formula, symmetry, case, lab value, functional, remark, result
CuIn3N2S2, "P-4m2, tetragonal", -, -, DFT (r2SCAN), -, density 5.706 g/cm³; mean distance to the nearest neighbour 2.224 Å; lattice constant a 3.713 Å; lattice constant c 10.56 Å; mean distance from the N site to its 4 nearest neighbours 2.193 Å
Cd3ZnS2Te2, "R3m, rhombohedral", -, -, DFT (r2SCAN), -, density 5.265 g/cm³; mean distance to the nearest neighbour 2.542 Å; lattice constant a 4.315 Å; lattice constant c 42.36 Å; mean distance from the Zn site to its 4 nearest neighbours 2.568 Å
Cd2ZnHgTe4, "Pm, monoclinic", -, -, hybrid DFT (HSE06), -, density 6.166 g/cm³; mean distance to the nearest neighbour 2.756 Å; lattice constant a 7.486 Å; lattice constant b 4.560 Å; lattice constant c 7.900 Å; β of the conventional cell 90.02 °
Ir2MgGa, "Fm-3m, cubic", -, -, DFT (r2SCAN), -, density 14.14 g/cm³; mean distance to the nearest neighbour 2.633 Å; lattice constant a 6.081 Å; mean distance from the Mg site to its 8 nearest neighbours 2.633 Å
zinc-blende BeO, -, -, BeO (P63mc): density 3 g/cm³ (fiber), DFT (r2SCAN), -, density 3.037 g/cm³; mean distance to the nearest neighbour 1.644 Å; lattice constant a 3.796 Å; mean distance from the O site to its 4 nearest neighbours 1.644 Å
AlBiSe2, "C2/c, monoclinic", -, -, DFT (r2SCAN), -, density 6.490 g/cm³; mean distance to the nearest neighbour 2.621 Å; lattice constant a 17.32 Å; lattice constant b 3.682 Å; lattice constant c 6.370 Å; β of the conventional cell 97.08 °
CsKH2O2, P1, -, -, DFT (r2SCAN), -, density 3.385 g/cm³; mean distance to the nearest neighbour 1.566 Å; mean distance from K to its 9 nearest neighbours 2.758 Å; mean distance from Cs to its 9 nearest neighbours 3.067 Å
SrAlGaPo4, "I222, orthorhombic", -, -, DFT (r2SCAN), -, density 6.668 g/cm³; mean distance to the nearest neighbour 2.862 Å; lattice constant a 6.906 Å; lattice constant b 8.553 Å; lattice constant c 8.603 Å; mean distance from Al to its 4 nearest neighbours 2.738 Å
TaNbRu2, Imma, -, -, DFT (r2SCAN), -, density 12.54 g/cm³; mean distance to the nearest neighbour 2.703 Å; lattice constant a 6.067 Å; lattice constant b 6.774 Å; lattice constant c 6.132 Å; mean distance from Ta to its 14 nearest neighbours 2.926 Å
TiCoNiAl, F-43m, -, -, DFT (r2SCAN), -, density 6.367 g/cm³; mean distance to the nearest neighbour 2.536 Å; lattice constant a 5.856 Å; mean distance from the Co site to its 8 nearest neighbours 2.536 Å
Ta2Nb2AsN3, "Pmm2, orthorhombic", -, -, DFT (r2SCAN), -, density 11.12 g/cm³; mean distance to the nearest neighbour 2.300 Å; lattice constant a 2.984 Å; lattice constant b 3.032 Å; lattice constant c 10.97 Å; mean distance from the N site to its 6 nearest neighbours 2.278 Å
MgCu2SiOTe3, "Cm, monoclinic", -, -, hybrid DFT (HSE06), -, density 5.258 g/cm³; mean distance to the nearest neighbour 2.182 Å; lattice constant a 8.250 Å; lattice constant b 8.212 Å; lattice constant c 6.671 Å; β of the conventional cell 126.1 °
MnCo, "Pm-3m, cubic", +2.4% isotropic strain within the (110) plane, -, DFT (r2SCAN), -, density 7.987 g/cm³; mean distance to the nearest neighbour 2.455 Å; shortest distance from Co to its first shell of neighbours 2.455 Å; longest distance from Co to its first shell of neighbours 2.520 Å; strain normal to the (110) plane -1.556 %
LuYInGa, P4mm, -, -, DFT (r2SCAN), -, density 7.873 g/cm³; mean distance to the nearest neighbour 3.085 Å; lattice constant a 3.467 Å; lattice constant c 7.869 Å; mean distance from the Lu site to its 14 nearest neighbours 3.331 Å
NaKSeS, "P3m1, trigonal", -, -, hybrid DFT (HSE06), -, density 2.453 g/cm³; mean distance to the nearest neighbour 2.712 Å; lattice constant a 4.973 Å; lattice constant c 5.474 Å; mean distance from the Na site to its 6 nearest neighbours 3.284 Å
CsKPdO2, "C2/m, monoclinic", -, -, DFT (r2SCAN), -, density 5.522 g/cm³; mean distance to the nearest neighbour 2.386 Å; lattice constant a 9.963 Å; lattice constant b 6.174 Å; lattice constant c 6.381 Å; β of the conventional cell 107.9 °
CsAuBr6, "R-3, rhombohedral", -, -, DFT (r2SCAN), doubtful: two programs disagree under PBEsol, density 4.979 g/cm³
Be2SSe, "I-42d, tetragonal", -, -, DFT (r2SCAN), -, density 3.392 g/cm³; mean distance to the nearest neighbour 2.148 Å; lattice constant a 5.019 Å; lattice constant c 10.03 Å; mean distance from the Be site to its 4 nearest neighbours 2.174 Å
VZnAl2, "I-4m2, tetragonal", -, -, DFT (r2SCAN), -, density 4.989 g/cm³; mean distance to the nearest neighbour 2.592 Å; lattice constant a 3.666 Å; lattice constant c 8.435 Å; mean distance from the V site to its 12 nearest neighbours 2.727 Å
NiAu3, P63/mmc, -, -, DFT (r2SCAN), -, density 17.05 g/cm³; mean distance to the nearest neighbour 2.766 Å; lattice constant a 5.613 Å; lattice constant c 4.638 Å; shortest distance from Au to another atom 2.752 Å
Zr4Rh4AsP3, "P-43m, cubic", -, -, DFT (r2SCAN), -, density 7.302 g/cm³; mean distance to the nearest neighbour 2.584 Å; lattice constant a 5.988 Å; mean distance from As to its 4 nearest neighbours 2.620 Å; mean distance from P to its 4 nearest neighbours 2.584 Å
Cu4P, "I4/m, tetragonal", -, -, DFT-PBEsol, -, density 8.200 g/cm³; mean distance to the nearest neighbour 2.444 Å; lattice constant a 5.616 Å; lattice constant c 3.662 Å; mean distance from the P site to its 12 nearest neighbours 2.538 Å
Ti3Mn, Immm, -, -, DFT (r2SCAN), -, density 5.442 g/cm³; mean distance to the nearest neighbour 2.506 Å; lattice constant a 3.048 Å; lattice constant b 4.437 Å; lattice constant c 8.958 Å; mean distance from the Mn site to its 8 nearest neighbours 2.568 Å
AgAl4Si, "R-3m, rhombohedral", -, -, DFT (r2SCAN), -, density 3.715 g/cm³; mean distance to the nearest neighbour 2.564 Å; lattice constant a 4.350 Å; lattice constant c 19.96 Å; mean distance from the Ag site to its 8 nearest neighbours 2.606 Å
Sc2InGaN4, "C2/m, monoclinic", -, -, DFT (r2SCAN), -, density 6.079 g/cm³; mean distance to the nearest neighbour 2.206 Å; lattice constant a 10.36 Å; lattice constant b 3.193 Å; lattice constant c 5.549 Å; β of the conventional cell 100.3 °
Be5Zr, "P6/mmm, hexagonal", -, "density 3.598 g/cm³ (X-ray density), a = 4.564, c = 3.485 Å (CaCu5 type)", DFT (r2SCAN), -, density 3.627 g/cm³; mean distance to the nearest neighbour 2.251 Å; lattice constant a 4.564 Å; lattice constant c 3.459 Å; mean distance from the Zr site to its 18 nearest neighbours 2.787 Å
Ba6MoWO12, R-3, -, -, hybrid DFT (HSE06), -, density 5.880 g/cm³; mean distance to the nearest neighbour 2.141 Å; lattice constant a 10.26 Å; lattice constant c 12.04 Å; mean distance from Mo to its 6 nearest neighbours 1.931 Å; mean distance from W to its 6 nearest neighbours 1.929 Å
CoPdNi4, "P2/m, monoclinic", -, -, DFT (r2SCAN), -, density 9.688 g/cm³; mean distance to the nearest neighbour 2.480 Å; mean distance from Co to its 12 nearest neighbours 2.551 Å; mean distance from Pd to its 12 nearest neighbours 2.551 Å
Sr3Ca3Ag4Zn2, "C2/m, monoclinic", -, -, DFT (r2SCAN), -, density 4.814 g/cm³; mean distance to the nearest neighbour 3.269 Å; lattice constant a 10.67 Å; lattice constant b 7.567 Å; lattice constant c 8.523 Å; β of the conventional cell 108.7 °
TaGe, Pnma, -, -, DFT (r2SCAN), -, density 12.70 g/cm³; mean distance to the nearest neighbour 2.612 Å; lattice constant a 6.135 Å; lattice constant b 4.326 Å; lattice constant c 4.996 Å; mean distance from the Ta site to its 7 nearest neighbours 2.704 Å
Mg3Cu2Se5, "R-3m, rhombohedral", -, -, DFT (r2SCAN), -, density 5.167 g/cm³; mean distance to the nearest neighbour 2.649 Å; lattice constant a 3.786 Å; lattice constant c 46.21 Å; mean distance from the Cu site to its 6 nearest neighbours 2.613 Å
Ca2PdAu, "Fm-3m, cubic", +0.5% isotropic strain within the (110) plane, -, DFT (r2SCAN), -, density 7.029 g/cm³; mean distance to the nearest neighbour 3.077 Å; shortest distance from Ca to its first shell of neighbours 3.076 Å; longest distance from Ca to its first shell of neighbours 3.098 Å; strain normal to the (110) plane -0.454 %